{"formula": "CaMgGe2O6", "sg": "C2/c", "case": "(010) surface", "xc": "r2SCAN", "surface energy γ [J/m2]": 0.98}
{"formula": "CdTe", "sg": "Pbca", "xc": "r2SCAN+rVV10", "net magnetization [μB/atom]": 0.00}
{"formula": "Ti5Fe2SiC5", "sg": "P4/mmm", "xc": "r2SCAN", "compression modulus [GPa]": 224}
{"formula": "LaMnF6", "sg": "P-1", "xc": "r2SCAN+U", "computed direct band gap [eV]": 2.23}
{"formula": "ScZrMn3Co", "sg": "P63mc", "xc": "r2SCAN", "E_form [eV atom⁻¹]": -0.16}
{"formula": "SrScZrAs3", "sg": "P21/m", "xc": "r2SCAN", "modulus of rigidity (G) [GPa]": 50, "Young's modulus E [GPa]": 123}
{"formula": "BaIr5B3", "sg": "P-6m2", "xc": "r2SCAN", "V/N [Å3/atom]": 15.0}
{"formula": "ordered Cd0.5Zn0.5Se", "sg": "P-4m2", "xc": "r2SCAN", "V/N [Å3/atom]": 25.6}
{"formula": "Zr3Nb2Sn2Ge", "sg": "Ima2", "xc": "the RPA on formation and cohesion (on r2SCAN's orbitals)", "atomisation energy per atom within the random phase approximation (RPA) [eV atom⁻¹]": 5.88}
{"formula": "Ba3Sc2Ir2O12", "sg": "Pn-3m", "xc": "r2SCAN", "ρ_calc [g/cm^3]": 6.80, "energy above the lowest-energy combination of other phases [meV per atom]": 29, "cohesive energy (E_coh) [eV atom⁻¹]": 5.68}
{"formula": "Fe3RhAl4 (110) surface", "sg": "I4/mmm", "xc": "r2SCAN", "surface energy γ [J/m2]": 1.93}
{"formula": "CaIrO3", "sg": "Pnma", "xc": "r2SCAN", "ρ_calc [g/cm^3]": 8.15, "energy above the lowest-energy combination of other phases [meV per atom]": 39, "cohesive energy (E_coh) [eV atom⁻¹]": 5.41, "electronic density of states at the Fermi level N(E_F) [per eV per atom]": 0.32}